Computed values

[r2SCAN on r2SCAN+rVV10 geometries] amorphous H12Si108 (a-Si:H, 10 at.% H), reaction Si-H + HF → Si-F + H2 of one molecule with one Si-H bond, at one 1.49 Å bond picked as typical, with the attacked Si bonded to 2 H and 2 Si, and the leaving H to 1 Si (remark: barely checked against measurements; a learned potential made the glass; probably about 0.2 eV too low, to judge by coupled cluster on molecules): barrier to reaction from the molecule's energetically most favourable state beside the bond = 0.99 eV
[LAK on r2SCAN geometries] low-density non-crystalline InGaZnO4 (mass density 5.24 g/cm³), O atom (bonded to 1 In, 1 Ga and 1 Zn; 2.68 Å from the defect) at interstitial H (charge -1; as a hydroxyl; nearest metals Zn at 2.4 Å, In at 2.7 Å, Zn at 2.8 Å, In at 2.9 Å and In at 2.9 Å) (remark: such values missed their lab check; a learned potential made the glass; it may ionize in a larger cell; metals trap two of the electrons, and in HSE06 such forms are almost never as stable as charge +1): ¹⁷O quadrupole coupling constant (C_Q) = 4.51 MHz
[RPBE] cubic nickel [Fm-3m, No. 225], substitutional Pt atom: solute local moment = 0.3 μ_B, ΔM_tot (defective minus pristine cell) = -0.3 μ_B
[RPBE//rev-vdW-DF2] CCCCC adsorbed on θ-CuAl2(001) with Al termination (remark: the same calculation in rev-vdW-DF2 missed its lab check; the surface itself rearranges): formation energy relative to CH4(g) and H2(g) = 9.78 eV
[rev-vdW-DF2] Ga substituting for one Ir atom at a depth of 0.6 Å in Si-terminated IrSi(011), b < a < c setting, Ga relaxes off-site (remark: this method missed its lab check on pure metals; reference state: a whole plane shifted sideways, so it may depend on the slab's size): segregation energy relative to the equivalent site 3.5 Å below the surface (negative if this site is favored) = -0.68 eV
[HSE] monoclinic HZO [P21, No. 4], Si at the Zr position, chemically ordered alloy (remark: this charge state isn't settled): minimum Si–O interatomic distance in charge state +2 = 1.67 Å, Si off-site displacement, q = +2 = 0.24 Å, minimum Si–O interatomic distance in charge state 0 = 1.73 Å, Si off-site displacement, q = 0 = 0.26 Å, minimum Si–O interatomic distance in charge state -1 = 1.68 Å, Si off-site displacement, q = -1 = 0.60 Å
[GGA-PBEsol] Si(100)-(2×1) surface made up of H–Si–Si–NH2 dimers with all NH2 groups on one side of the row, band of the Hf-Cl stretch of Cl bonded to Hf (mixed with the motion of the slab's own bonds; the lower in wavenumber of 2 such; one mode per cell) at the reacting site after the step N-H* + HfCl4 → N-HfCl3* + HCl, 1.2 nm² surface cell (remark: not checked against measurements; the product may have lower forms; less sure, as it couples to atoms that were held; rough, from few k-points): integrated IR absorption intensity per cell, summed over both in-plane polarisations = 35 km/mol
[GGA-PBEsol] wurtzite gallium nitride [P63mc, No. 186], F interstitial, at the energy minimum of the migration path (remark: a rival form or path lies close; not checked against measurements): lowest principal value of the defect elastic dipole, q = -1, Fermi energy at the valence-band maximum (expansion positive) = 8.7 eV, P2 (principal elastic dipole components ordered P1 ≤ P2 ≤ P3, positive = expansive), q = -1, EF = E_VBM = 8.7 eV, largest elastic dipole eigenvalue at charge -1, Fermi energy at the valence-band maximum (positive if the lattice expands) = 11.7 eV
[r²SCAN] alpha-Al2O3 [R-3c], C on Al's site next to interstitial O, charge -1, C1 symmetry, local vibrational mode: the 2nd highest of 3, mainly a stretch of O-C (remark: its lab check passed, but had no case like this): harmonic isotopic shift Δν relative to ¹²C on ¹³C labeling of the defect's C atom = -25.1 cm^-1, isotopic shift in harmonic frequency when the defect's ¹⁶O is replaced by ¹⁸O = -3.1 cm^-1, harmonic wavenumber shift Δν for ¹⁸O-for-¹⁶O substitution at one oxygen atom 1.34 Å from the defect's carbon = -21.5 cm^-1
[RPBE//r2SCAN+rVV10] amorphous SiO2 with 4.1 OH per nm², etch step (*O)3SiF + H2O(g) → (*O)2SiF(OH) + *OH (H2O breaking the Si-O back bond), at a site where one Si atom starts bonded to F at 1.58, O at 1.60, O at 1.61, O at 1.64 Å, 1.45 nm² cell (remark: r2SCAN+rVV10 missed its lab check on barriers; a higher saddle may lie on the way; one patch of a glass that a learned potential made; one site of one small amorphous model; the reference surface relaxed to a lower form; the surface is metastable, as it has a lower form): activation energy from the adsorbed state = 1.15 eV, energy of the TS referenced to the separated reactants = 0.87 eV, reverse activation barrier, Ea,rev = 2.16 eV
[r2SCAN+rVV10] (111)B-oriented GaAs with a clean 2×2 surface, reaction Ga(CH3)3(g) → Ga(CH3)2* + CH3* (dissociative adsorption) at two atoms of one trimer (bare As and bare As), 1.66 nm² supercell (remark: other bonds change too): ZPE correction to the reaction energy, separated reactants → product = 0.08 eV
[r2SCAN+rVV10] non-polar orthorhombic (Pbcn) Hf0.5Zr0.5O2 with Al on 12.5% of the cation sites and Nb on 12.5% of the cation sites, stress-free, one quasi-random Hf12Zr12Al4Nb4O64 cell: volume per cation = 34.98 Å³
[optB88-vdW//r2SCAN+rVV10] bare copper(111), HfCl4 adsorbed on a full inhibitor layer of benzenethiol (bound by PhSH → C6H5S* + ½ H2; 5.4 per nm²), surface cell area 1.48 nm² (remark: not checked against measurements): molecular E_ads, negative for exothermic adsorption = -0.49 eV
[r2SCAN+rVV10 + transition-state theory with a kT/h prefactor] a regular Ga-O bond near the interface of amorphous SiO2 on β-Ga2O3(010), 1.5 Å into the β-Ga2O3 from interface 1, total charge 0, reaction: Ga-O + H2 → Ga-H + H-O (remark: one path at one site in one model; not checked against measurements): lg(kf/s⁻¹), ZPE-corrected, at 125 °C = -3.5, lg(kf/s⁻¹), ZPE-corrected, at 400 °C = 3.4, common logarithm of the zero-point-corrected back-reaction rate in s⁻¹ at 125 °C = 4.2, common logarithm of the zero-point-corrected back-reaction rate in s⁻¹ at 400 °C = 8.0
[r2SCAN+rVV10] WCl5 adsorption complex on clean W(110), adsorbed without dissociation, 0.88/nm² (remark: this method missed its lab check; at best metastable, as a reacted form is lower in r2SCAN+rVV10): E_ads (negative for stable adsorption) = -5.84 eV
[PBE0-D3(BJ)//ωB97X-D3(BJ)] gaseous ZnCpMe, name: (cyclopentadienyl)(methyl)zinc (remark: not checked against measurements): VIE = 8.55 eV, ionization energy (adiabatic, cation rearranged) = 8.02 eV
[rev-vdW-DF2] CsCl-type RuSi(110) slab with Ru/Si termination and a SiH adsorbate layer, supercell area of 0.97 nm² (remark: not checked against measurements): ΔEf per adsorbate at 1.0 nm^-2 vs. SiH4(g) and H2(g), mean = -0.48 eV, ΔEf per adsorbate at 4.1 nm^-2 vs. SiH4(g) and H2(g), mean = -0.67 eV, ΔEf per adsorbate at 8.2 nm^-2 vs. SiH4(g) and H2(g), mean = -0.67 eV
[PBE0-D3(BJ)/SMD//B3LYP-D4 with no outer waters] aqueous conversion of [Ge(C6H4O2)(OH)2(H2O)] (trigonal bipyramidal, singlet, ligand bound by 2 phenolic O) to [Ge(C6H4O2)(OH)2] (tetrahedral, singlet, ligand bound by 2 phenolic O), balanced by liquid water; ligand, in any protonation state: catecholate (remark: not checked against measurements): ΔG⦵ at 25 °C = 5.9 kJ mol⁻¹
[r2SCAN+rVV10] one Hf atom on free-standing monolayer 1H-MoS2 with O in place of one S of the upper face, where it lands from below: q_Bader(Hf) = 1.23 e, μ_Hf (Hirshfeld) = 1.79 μ_B, net spin moment = 4 μ_B, shortest Hf–S interatomic distance = 2.39 Å, shortest Hf–Mo interatomic distance = 3.18 Å
[PBE0-D3(BJ)] gaseous Fe(acnac)2, acnac: 4-methylamino-3-penten-2-onato: μ = 2.91 D, HOMO level = -5.03 eV, calculated frontier orbital energy gap = 4.38 eV, E_ZPE = 804.4 kJ mol⁻¹, molar entropy under standard conditions of pressure, 298 K = 631 J/(mol K), harmonic wavenumber of the most intense infrared absorption = 1569 cm^-1
[RPBE//r2SCAN+rVV10] a-HfO2 surface, F surface density 6.7 nm⁻², reaction Hf(NMe2)2* + F* + Ga(NMe2)3(g) → Hf(NMe2)3* + GaF(NMe2)2(g) at a top Hf atom (originally bonded to 5 F and 1 O), 1.19 nm² supercell (remark: not checked against measurements; one patch of a glass that a learned potential made; the surface is metastable, as it has a lower form): reaction energy of ligand uptake = 0.85 eV
[harmonic transition-state theory on rev-vdW-DF2] the reaction AlCpCl* → AlCl* + (Cp)* on Al/Sc-terminated Al3Sc(111) (remark: this method missed its lab check on barriers): log10 of the forward rate constant in s⁻¹ at 200 °C = 8.6, log10 of the forward rate constant in s⁻¹ at 300 °C = 9.2, log10 of the forward rate constant in s⁻¹ at 400 °C = 9.7, log10 of the reverse rate coefficient in s⁻¹ per surface site at 300 °C, for unit coverages of the reacting species = 4.0
[r2SCAN + harmonic transition-state theory] a C dangling bond (backed by three Si) near the interface of SiO2 on the polar faces of 4H-SiC, 0.8 Å into the 4H-SiC from interface 2, the C face, (000-1), of 4H-SiC against SiO2, total charge 0, reaction: C• + HF → C-F + H (remark: one path at one site in one model; only H's modes are counted; no tunnelling; not checked against measurements): hydrogen/deuterium rate ratio of the forward reaction at 125 °C = 7.2, hydrogen/deuterium rate ratio of the forward reaction at 400 °C = 3.2, factor by which the reverse reaction is faster with hydrogen than with deuterium at 125 °C = 1.3, factor by which the reverse reaction is faster with hydrogen than with deuterium at 400 °C = 1.4
[rev-vdW-DF2] 2L SnS2 with antiparallel AbC-AcB stacking order, stacking listed bottom to top, anions in uppercase, symmetric dual-gate doping, electronic temperature 300 K, fixed atomic positions, step = top minus bottom vacuum potential, both extrapolated to the midplane between the outermost atoms (remark: the same calculation in r2SCAN+rVV10 missed its lab check): electrostatic potential step Δφ at a 2D hole density of 3×10¹³ cm⁻² = 5.6 mV, electrostatic potential step Δφ at a 2D hole density of 1×10¹³ cm⁻² = 10.6 mV, electrostatic potential step Δφ at a 2D hole density of 0.3×10¹³ cm⁻² = 15.4 mV, potential step at zero carrier density = 18.7 mV, electrostatic potential difference across the stack at an electron concentration of 0.3×10¹³ cm⁻² = 11.8 mV, electrostatic potential difference across the stack at an electron concentration of 1×10¹³ cm⁻² = -0.4 mV
[r2SCAN+rVV10] wurtzite GaN with Yb on 33.3% of the cation sites, stress-free, one quasi-random Ga32Yb16N48 cell, lowest unconstrained path found for polarization reversal in 48 formula units (remark: not checked against measurements): energy barrier to polarisation reversal, ΔEb = 66.4 meV per formula unit
[r2SCAN on r2SCAN+rVV10 geometries] gaseous acetylacetone (enol) (Hacac), C atom (bonded to 3 H and C; C-C 1.49 Å), free gas-phase molecule: Bader effective charge of carbon in the ground state = 0.03 e, C Bader charge (core-hole state, incl. hole charge) = -1.14 e
[ωB97M-V/SMD//B3LYP-D4] Si-O bond breaking by H3PO4(aq) in SiO2 modeled as a SiF3-OSi(OH)2F cluster, 3 extra explicit H2O, [etchant] = 1 M, associative pathway (remark: this method missed its lab check): gas-phase electronic energy component of the Gibbs free energy of activation at 25 °C = 30.9 kJ mol⁻¹, continuum solvation contribution to the Gibbs energy of activation at 25 °C = 8.6 kJ mol⁻¹, ΔZPVE term in ΔG‡ (25 °C) = -3.8 kJ mol⁻¹, thermal enthalpy correction to ΔG‡ (excluding ZPE) at 25 °C = -1.6 kJ mol⁻¹, −TΔS contribution to ΔG‡ at 25 °C = 3.9 kJ mol⁻¹
[r2SCAN with semicore states] amorphous InGaZnO_x (In/Ga/Zn molar ratio 5/1/3), Zn atom (bonded to 4 O at 1.86 to 2.07 Å), no defects, quench #3 (remark: such values missed their lab check; a learned potential made the glass): nuclear quadrupole coupling constant C_Q of ⁶⁷Zn = -25.5 MHz
[PBE0-D3(BJ)//ωB97X-D3(BJ)] gaseous AsEt, name: ethylarsenic: AIE = 8.44 eV
[ωB97M-V/SMD//B3LYP-D4] wet-etch step in which aqueous NH2O⁻ breaks the Si-H bond in silicon native oxide (modeled as the cluster Si(OSiH3)3-H), 3 extra explicit H2O, [etchant] = 1 M, associative pathway (remark: this method missed its lab check): activation free energy at 25 °C (largest rise from the reactants or any earlier minimum) = 55.2 kJ mol⁻¹, log10(k_Eyring/s⁻¹) per bond at 25 °C with 1 mol/L etchant = 3.1, log k2 (Eyring, per bond, k2 in M⁻¹ s⁻¹, 25 °C, infinite dilution) = 5.6
[r2SCAN+rVV10] trisilylamine adsorbed on β-Si3N4(0001) with 6.0 NH2 and 6.0 NH per nm², coverage 0.67 per nm², intact: q_ads (Bader, net) = -0.03 e, adsorption-induced vacuum level shift = 0.31 eV
[RPBE//r2SCAN+rVV10] hydroxylated β-Ga2O3(010), with 5.8 terminal OH and 5.8 bridging OH per nm², etch step *Ga + *OH + HCl(g) → *Ga-Cl + H2O(g) (HCl turning OH into H2O), cell area 1.37 nm² (remark: not checked against measurements; no saddle was found): largest forward energy span between any two states of the reaction profile, including desorption = 0.13 eV